{"formula": "Mg2InSbO6", "sg": "#146", "case": "+1% uniaxial strain parallel to [0001]", "xc": "HSE06 hybrid DFT", "mean transverse strain [%]": -0.235}
{"formula": "MgCd5ZnTe7", "sg": "#160", "case": "-2% uniaxial strain parallel to [11-20]", "xc": "r2SCAN meta-GGA", "mean transverse strain [%]": 0.654}
{"formula": "Ba2IrNiZn6", "sg": "R-3m", "case": "+2% uniaxial strain along [1-100]", "xc": "r2SCAN meta-GGA", "mean transverse strain [%]": -0.705}
{"formula": "Hf3TiSe5Te3", "sg": "#156", "case": "+0.8% uniaxial strain parallel to [1-100]", "xc": "r2SCAN+D3(BJ)", "mean transverse strain [%]": -0.158}
{"formula": "RbVBr3", "sg": "#194", "case": "-0.75% uniaxial strain parallel to [1-100]", "xc": "r2SCAN meta-GGA", "mean transverse strain [%]": 0.165}
{"formula": "GeSi5", "sg": "#156", "case": "-2.4% uniaxial strain parallel to [11-20]", "xc": "r2SCAN meta-GGA", "mean transverse strain [%]": 0.421}
{"formula": "YSc4N5", "sg": "#166", "case": "+2% uniaxial strain parallel to [1-100]", "xc": "r2SCAN meta-GGA", "mean transverse strain [%]": -0.361}
{"formula": "Ta3Nb2CrC6", "sg": "#156", "case": "-4.5% uniaxial strain parallel to [1-100]", "xc": "DFT (PBEsol)", "mean transverse strain [%]": 1.235}